Q: What does r2SCAN+rVV10 give for rhombohedral BiInSe3 (bismuth indium selenide) [R3m, No. 160]?
A: The shear modulus is 15 GPa and the Young's modulus is 39 GPa.

Q: What does DFT (r2SCAN) give for cubic ScRh4In3 intermetallic [Im-3m, No. 229]?
A: The shear modulus is 39 GPa and the Young's modulus is 110 GPa.

Task: estimate the r2SCAN+rVV10 result for monoclinic Bi2W3O10(TeO3)2 [C2/c, No. 15].
Answer: shear modulus 47 GPa and Young's modulus 115 GPa

Task: estimate the r2SCAN+rVV10 result for monoclinic HfPd5 intermetallic [C2/m, No. 12].
Answer: shear modulus 64 GPa and Young's modulus 172 GPa

Q: What does DFT (r2SCAN) give for orthorhombic La3NiIr2 intermetallic [Cmcm, No. 63]?
A: The shear modulus is 22 GPa and the Young's modulus is 60 GPa.

Q: What does DFT (r2SCAN) give for hexagonal CaPd2Al3 intermetallic [P6/mmm, No. 191]?
A: The shear modulus is 54 GPa and the Young's modulus is 137 GPa.

Task: estimate the DFT (r2SCAN) result for Na2Cr2O7 [P-1].
Answer: shear modulus 11 GPa and Young's modulus 29 GPa

Task: estimate the DFT (r2SCAN) result for cubic Cs2Ba2(CO3)3 [I213, No. 199].
Answer: shear modulus 15 GPa and Young's modulus 41 GPa

Q: What does DFT (r2SCAN) give for rhombohedral Ti6GaC (titanium gallium carbide) [R-3, No. 148]?
A: The shear modulus is 61 GPa and the Young's modulus is 158 GPa.

Task: estimate the r2SCAN+rVV10 result for orthorhombic Nd3BiTe2 (neodymium bismuth telluride) [Cmmm, No. 65].
Answer: shear modulus 31 GPa and Young's modulus 80 GPa

Q: What does r2SCAN+rVV10 give for MgZn2O3 [Cmc21]?
A: The shear modulus is 43 GPa and the Young's modulus is 118 GPa.

Task: estimate the DFT (r2SCAN) result for orthorhombic Ti2NbSn intermetallic [Cmcm, No. 63].
Answer: shear modulus 61 GPa and Young's modulus 159 GPa

Task: estimate the r2SCAN+rVV10 result for Cs4PbCl6 [R-3c].
Answer: shear modulus 9 GPa and Young's modulus 22 GPa

Q: What does DFT (r2SCAN) give for triclinic Mn3MoS6 (manganese molybdenum sulfide) [P-1, No. 2]?
A: The shear modulus is 35 GPa and the Young's modulus is 89 GPa.

Task: estimate the DFT (r2SCAN) result for tetragonal SrMgAg5 intermetallic [I-4m2, No. 119].
Answer: shear modulus 22 GPa and Young's modulus 59 GPa

Q: What does DFT (r2SCAN) give for rhombohedral Bi6TeO12 [R-3, No. 148]?
A: The shear modulus is 26 GPa and the Young's modulus is 69 GPa.

Task: estimate the r2SCAN+rVV10 result for monoclinic Cu2ZrTe3 (copper zirconium telluride) [C2/m, No. 12].
Answer: shear modulus 26 GPa and Young's modulus 65 GPa

Task: estimate the DFT (r2SCAN) result for hexagonal MnAl6Si2 (manganese aluminum silicide) [P-62m, No. 189].
Answer: shear modulus 52 GPa and Young's modulus 131 GPa

Q: What does DFT (r2SCAN) give for tetragonal Zr2NiGa8 intermetallic [P4/mmm, No. 123]?
A: The shear modulus is 44 GPa and the Young's modulus is 115 GPa.

Task: estimate the DFT (r2SCAN) result for orthorhombic SrZrSe3 (strontium zirconium selenide) [Pnma, No. 62].
Answer: shear modulus 28 GPa and Young's modulus 70 GPa

Task: estimate the DFT (r2SCAN) result for trigonal Ti9O2N4 [P-3c1, No. 165].
Answer: shear modulus 139 GPa and Young's modulus 347 GPa

Q: What does r2SCAN+rVV10 give for tetragonal CdAsP [P41212, No. 92]?
A: The shear modulus is 26 GPa and the Young's modulus is 67 GPa.

Task: estimate the DFT (r2SCAN) result for tetragonal Co2Pt3 intermetallic [I4/mmm, No. 139].
Answer: shear modulus 99 GPa and Young's modulus 260 GPa

Task: estimate the DFT (r2SCAN) result for orthorhombic K3Au5Pb intermetallic [Imma, No. 74].
Answer: shear modulus 17 GPa and Young's modulus 44 GPa

Task: estimate the DFT (r2SCAN) result for InGa(BO3)2 [R-3].
Answer: shear modulus 94 GPa and Young's modulus 243 GPa

Task: estimate the r2SCAN+rVV10 result for orthorhombic Hg2ZnTe2S [Cmc21, No. 36].
Answer: shear modulus 17 GPa and Young's modulus 47 GPa

Task: estimate the r2SCAN+rVV10 result for monoclinic NaCaMgAlSi4O12 [C2, No. 5].
Answer: shear modulus 83 GPa and Young's modulus 207 GPa

Task: estimate the DFT (r2SCAN) result for orthorhombic ZnAs.
Answer: shear modulus 44 GPa and Young's modulus 111 GPa

Task: estimate the r2SCAN+U result for monoclinic NaGdMgWO6 [P21, No. 4].
Answer: shear modulus 76 GPa and Young's modulus 192 GPa

Q: What does r2SCAN+rVV10 give for cubic Sr3Ta4O12 (strontium tantalum oxide) [Im-3, No. 204]?
A: The shear modulus is 112 GPa and the Young's modulus is 282 GPa.

Q: What does r2SCAN+rVV10 give for tetragonal Ag2BeGeS4 [I-4, No. 82]?
A: The shear modulus is 20 GPa and the Young's modulus is 55 GPa.

Task: estimate the DFT (r2SCAN) result for tetragonal AgInS2.
Answer: shear modulus 15 GPa and Young's modulus 41 GPa